Calculated properties

With r2SCAN on r2SCAN+rVV10 geometries, we obtain for intact adsorbed SiMe3(NHSiMe3) on (2×2)-O/Ru(0001) (0.25 ML, hcp hollow) (coverage 0.99 × 10¹⁴ cm⁻²) a work function Φ of the adsorbate/substrate system of 4.28 eV.

Calculations on reacted BMe3 (split into C2H6B (on Ir) and CH3 (on Ir)) on clean Ir(111) (coverage 0.98 × 10¹⁴ cm⁻²) with r2SCAN on r2SCAN+rVV10 geometries (remark: other products may be lower) yield a work function Φ of the adsorbate/substrate system of 4.72 eV.

With r2SCAN on r2SCAN+rVV10 geometries, we obtain for reacted HfCp2Cl2 (split into C10H9ClHf (on Mo), H (on Mo) and Cl (on Mo)) on bare Mo(110) (coverage 0.89 per nm²) (remark: other products may be lower) a work function Φ of the adsorbate/substrate system of 3.17 eV.